HSE predicts that monoclinic lanthanum orthotantalate has a net magnetic moment μ of 0.00 μB per atom.

r2SCAN+rVV10 gives Sr5Cd12SnAs12 [P-31m] a net magnetic moment μ of 0.00 μB per atom.

r²SCAN gives CsCo24Ge26 [C2] (remark: the magnetic order is undecided) a net magnetic moment μ of 0.12 μB per atom.

r²SCAN gives Mo2ReGeSi5 [I4mm] a net magnetic moment μ of 0.00 μB per atom.

HSE predicts that Zr2N2Se [Immm] has a net magnetic moment μ of 0.00 μB per atom.

r²SCAN predicts that ZrNbMn2FeSi [Cmc21] has a net magnetic moment μ of 0.00 μB per atom.

r²SCAN predicts that Y12PdBi6Se5 [C2/m] has a net magnetic moment μ of 0.00 μB per atom.

r²SCAN gives OsSeS [R3] a net magnetic moment μ of 0.00 μB per atom.

r²SCAN gives BaGdO2F [Imma] (remark: the magnetic order is undecided) a net magnetic moment μ of 0.00 μB per atom.

r²SCAN gives Na2Cd3SnO6 [C2/m] a net magnetic moment μ of 0.00 μB per atom.

r²SCAN predicts that Ti4Al2Bi [P4/nmm] has a net magnetic moment μ of 0.00 μB per atom.

r²SCAN predicts that Ca8Gd15MnO32 [C2/m] (remark: the magnetic order is undecided) has a net magnetic moment μ of 0.30 μB per atom.

r²SCAN predicts that Rh2Pt4Si3 [I4/mmm] has a net magnetic moment μ of 0.00 μB per atom.

r²SCAN gives CsZnP [P63/mmc] a net magnetic moment μ of 0.00 μB per atom.

r²SCAN predicts that Sr5Sn2O9 [P42/mnm] has a net magnetic moment μ of 0.00 μB per atom.

r²SCAN predicts that rock-salt YAs [Fm-3m] has a net magnetic moment μ of 0.00 μB per atom.

r²SCAN gives TlZr2CSe2 [P-3m1] a net magnetic moment μ of 0.00 μB per atom.

r²SCAN gives Mn3Pd5CuPb [Pmm2] a net magnetic moment μ of 0.00 μB per atom.

r²SCAN gives Ba3Si6O12N2 [P-3] a net magnetic moment μ of 0.00 μB per atom.

r2SCAN+rVV10 predicts that MnVW4Se12 [P1] has a net magnetic moment μ of 0.01 μB per atom.

r²SCAN gives Th3NiPt2 [Cmcm] a net magnetic moment μ of 0.00 μB per atom.

revTPSS predicts that orthorhombic rhodium monogermanide has a net magnetic moment μ of 0.00 μB per atom.

HSE gives InGa2O3N [C2/m] a net magnetic moment μ of 0.00 μB per atom.

r²SCAN gives Zr2Fe2GeSi [Pmma] a net magnetic moment μ of 0.82 μB per atom.

r2SCAN+rVV10 predicts that RbKTi4W10Bi2 [P4mm] has a net magnetic moment μ of 0.00 μB per atom.

r²SCAN gives Hg4Zr11N10 [C2/m] a net magnetic moment μ of 0.00 μB per atom.

r²SCAN predicts that SrMgC4 [P42/nnm] has a net magnetic moment μ of 0.00 μB per atom.

r²SCAN gives CaNb3C4 [R-3m] a net magnetic moment μ of 0.00 μB per atom.

r²SCAN gives Sc2Mg13Si [P21/m] a net magnetic moment μ of 0.00 μB per atom.

r2SCAN+rVV10 gives In2V3Cl8 [C2/m] a net magnetic moment μ of 0.00 μB per atom.

HSE predicts that Sr2LaAlO5 [Fmmm] has a net magnetic moment μ of 0.00 μB per atom.

r²SCAN gives MgAlSiN3 [Cc] a net magnetic moment μ of 0.00 μB per atom.